DFT results

clean W(110), reaction C7H18NO2Si* → C3H8N* + C4H10O2Si* at a full inhibitor layer of (3-aminopropyl)triethoxysilane (bound by APTES → SiC7H18NO2* + C2H5O*; 1.3 per nm²), 1.48 nm² of surface per supercell
functional: r2SCAN+rVV10
Si–C separation at the saddle point for the bond that breaks: 2.34 angstrom
lower limit of the transition-state imaginary frequency: 294 1/cm
ZPE contribution to the barrier height: -0.07 eV